DFT results

## CdSe(110) (F-43m) on HgI2(001) (P42/nmc), lattice match 2
r2SCAN+rVV10 with HSE06 band edges results
VBM of CdSe relative to HgI2: 0.158 eV
CBM of CdSe relative to HgI2: -0.221 eV

## La2O2S(0001) (P-3m1) on SrGd2O4(001) (Pnma)
r2SCAN+rVV10 with HSE06 band edges results
remark: 4f levels left out
VBM of La2O2S relative to SrGd2O4: 0.811 eV
CBM of La2O2S relative to SrGd2O4: -0.194 eV

## SrSiO3(10-1) (C2/c) on NiBr2(0001) (R-3m)
r2SCAN+rVV10 with HSE06 band edges results
VBM of SrSiO3 relative to NiBr2: -0.825 eV
CBM of SrSiO3 relative to NiBr2: 2.35 eV

## SrS(100) (Fm-3m) on ZnTe(100) (F-43m)
r2SCAN+rVV10 with HSE06 band edges results
VBM of SrS relative to ZnTe: -1.71 eV
CBM of SrS relative to ZnTe: -0.324 eV

## RbHoS2(10-14) (R-3m) on SrS2(112) (I4/mcm)
r2SCAN+rVV10 with HSE06 band edges results
remark: 4f levels left out
VBM of RbHoS2 relative to SrS2: -1.00 eV
CBM of RbHoS2 relative to SrS2: -0.225 eV

## BaO(100) (Fm-3m) on SnO(001) (P4/nmm)
r2SCAN+rVV10 with HSE06 band edges results
VBM of BaO relative to SnO: -0.355 eV
CBM of BaO relative to SnO: 2.63 eV

## CdF2(110) (Fm-3m) on Gd2O3(110) (Ia-3)
r2SCAN+rVV10 with HSE06 band edges results
remark: 4f levels left out
VBM of CdF2 relative to Gd2O3: -2.18 eV
CBM of CdF2 relative to Gd2O3: -2.35 eV

## MgTiO3(01-12) (R-3) on Cr2O3(01-12) (R-3c), lattice match 2
r2SCAN+rVV10 with HSE06 band edges results
VBM of MgTiO3 relative to Cr2O3: -1.12 eV
CBM of MgTiO3 relative to Cr2O3: -0.401 eV

## NaCl(100) (Fm-3m) on CdSnP2(100) (I-42d)
r2SCAN+rVV10 with HSE06 band edges results
VBM of NaCl relative to CdSnP2: -2.63 eV
CBM of NaCl relative to CdSnP2: 2.86 eV

## MgF2(101) (P42/mnm) on Te2O5(10-1) (P21), lattice match 3
r2SCAN+rVV10 with HSE06 band edges results
VBM of MgF2 relative to Te2O5: -2.44 eV
CBM of MgF2 relative to Te2O5: 3.86 eV

## Mg2NF(101) (I41/amd) on MoS2(0001) (R3m)
r2SCAN+rVV10 with HSE06 band edges results
VBM of Mg2NF relative to MoS2: 0.380 eV
CBM of Mg2NF relative to MoS2: 2.64 eV

## GaN(111)B (F-43m) on SiC(111)A (F-43m), lattice match 4
r2SCAN+rVV10 with HSE06 band edges results
VBM of GaN relative to SiC: -1.27 eV
CBM of GaN relative to SiC: -0.490 eV
measured: the interface of GaN with SiC: valence band offset 0.48 eV (in size, (0001) face, type II, capacitance-voltage); the interface of SiC with GaN: conduction band offset 0.62 eV (in size, on 6H-SiC, type-II)